Calculated properties

1. Ga4C3 in R-3m, +1.6% (0001) biaxial strain, out-of-plane dimension fixed: mBJ computed smallest direct gap 1.564 eV
2. Pb6S2Te3Se in Cm: PET-OMat-S (machine-learned potential) transverse speed of sound in a polycrystal 1.463 km/s, elastic Debye temperature 153.4 K